First-principles data

Q: What does r2SCAN give for layered hexagonal (held flat) Al0.75Sc0.25N with Ca on 8.33% of the cation sites and Hf on 8.33% of the cation sites (stress-free, one quasi-random Al28Sc12Hf4Ca4N48 cell) (remark: not checked against measurements)?
A: The relative energy with respect to the wurtzite phase is 88.3 meV per formula unit.

Task: estimate the r2SCAN result for Li/Al co-doped rocksalt ZnO with 16.7% Li and 16.7% Al on the cation sites (stress-free, one quasi-random Zn32Li8Al8O48 cell) (remark: the same calculation in r2SCAN+rVV10 missed its lab check).
Answer: relative energy with respect to the wurtzite phase 76.1 meV per formula unit

Task: estimate the r2SCAN result for layered hexagonal (held flat) BeO (stress-free) (remark: not checked against measurements).
Answer: relative energy with respect to the wurtzite phase 265.0 meV per formula unit

Q: What does HSE06 on r2SCAN+rVV10 geometries give for rock salt GaN with Be on 12.5% of the cation sites and Sn on 12.5% of the cation sites (stress-free, one quasi-random Ga36Be6Sn6N48 cell) (remark: the same calculation in r2SCAN+rVV10 missed its lab check)?
A: The relative energy with respect to the wurtzite phase is 807.3 meV per formula unit.

Q: What does r2SCAN+rVV10 give for (In, Y) co-doped layered hexagonal AlN with 12.5% In and 12.5% Y on the cation sites, layers held flat (stress-free, one quasi-random Al36In6Y6N48 cell) (remark: not checked against measurements)?
A: The relative energy with respect to the wurtzite phase is 254.7 meV per formula unit.

Task: estimate the r2SCAN+rVV10 result for (B, Lu) co-doped layered hexagonal AlN with 16.7% B and 16.7% Lu on the cation sites, layers held flat (stress-free, one quasi-random Al32B8Lu8N48 cell) (remark: not checked against measurements).
Answer: relative energy with respect to the wurtzite phase 222.5 meV per formula unit

Task: estimate the r2SCAN+rVV10 result for rock salt AlN with Sr on 4.17% of the cation sites and Si on 4.17% of the cation sites (stress-free, one quasi-random Al44Sr2Si2N48 cell) (remark: this method missed its lab check).
Answer: relative energy with respect to the wurtzite phase 422.4 meV per formula unit

Task: estimate the LDA result for (Li, Ta) co-doped layered hexagonal AlN with 12.5% Li and 12.5% Ta on the cation sites, layers held flat (stress-free, one quasi-random Al36Li6Ta6N48 cell) (remark: not checked against measurements).
Answer: relative energy with respect to the wurtzite phase 12.9 meV per formula unit

Q: What does r2SCAN give for Mg/Ta co-doped rocksalt GaN with 8.33% Mg and 4.17% Ta on the cation sites (stress-free, one quasi-random Ga42Mg4Ta2N48 cell) (remark: the same calculation in r2SCAN+rVV10 missed its lab check)?
A: The relative energy with respect to the wurtzite phase is 767.7 meV per formula unit.

Task: estimate the r2SCAN+rVV10 result for B/La co-doped rocksalt AlN with 4.17% B and 4.17% La on the cation sites (stress-free, one quasi-random Al44B2La2N48 cell) (remark: this method missed its lab check).
Answer: relative energy with respect to the wurtzite phase 420.4 meV per formula unit

Task: estimate the r2SCAN+rVV10 result for Mn-doped zinc-blende ZnO (33.3% of cations replaced) (stress-free, one quasi-random Zn32Mn16O48 cell) (remark: not checked against measurements; an electronic state is unsure; a structure has almost no gap, so the k-mesh may be too coarse).
Answer: relative energy with respect to the wurtzite phase 16.0 meV per formula unit

Task: estimate the PBEsol result for magnesium-substituted zincblende AlN with a cation-site dopant fraction of 12.5% balanced by vacancies at 4.17% of the nitrogen positions (stress-free, one quasi-random Al42Mg6N46 cell) (remark: not checked against measurements).
Answer: relative energy with respect to the wurtzite phase 74.9 meV per formula unit

Q: What does r2SCAN+rVV10 give for Mg/Mo co-doped zinc-blende GaN (6.25% Mg and 2.08% Mo, as fractions of cation sites) (stress-free, one quasi-random Ga44Mg3MoN48 cell) (remark: not checked against measurements)?
A: The relative energy with respect to the wurtzite phase is 8.4 meV per formula unit.

Task: estimate the HSE06 on r2SCAN+rVV10 geometries result for (Li, Hf) co-doped layered hexagonal GaN with 2.08% Li and 4.17% Hf on the cation sites, layers held flat (stress-free, one quasi-random Ga45Hf2LiN48 cell) (remark: not checked against measurements).
Answer: relative energy with respect to the wurtzite phase 414.3 meV per formula unit